Simulation summary

crystal & space group & case & theory & result \\
\hline
ordered WGe$_{0.5}$Si$_{1.5}$ & Amm2, no. 38 & - & PBEsol & lattice constant a 4.570 Å; cell parameter along the b axis 4.574 Å; unit-cell edge length c 7.918 Å \\
CaBi$_2$O$_4$ & Imma, no. 74 & substitutional Ge on the Bi site (GeBi) (4-fold site), 1 of 8 replaced & r2SCAN & lattice constant a 6.639 Å; cell parameter along the b axis 7.150 Å; unit-cell edge length c 9.677 Å; mean distance between the dopant and its 4 nearest neighbours 1.802 Å; ΔV$_{atom}$/V$_{atom}$ -3.769 % \\